Ag2YGaGeO6 in C2, at 6 GPa
functional: DFT (PBEsol)
electron band mass: 0.48 m0

MgZn5STe3Se2 in Pm
functional: hybrid DFT (HSE06)
length of lattice vector a: 7.256 Å
b lattice parameter: 4.181 Å
unit cell dimension c: 10.27 Å
theoretical density: 4.924 g cm⁻³
average nearest-neighbor distance ⟨dNN⟩: 2.505 Å
lattice angle β of the conventional cell: 90.42 degrees